With PW91, we obtain for In2Hf2O7 (space group C2/m, #12) an effective mass of electrons of 0.48 m₀. With DFT (LDA), we obtain for Ga4TeSe2S (space group P3m1) an effective mass of electrons of 0.10 m₀.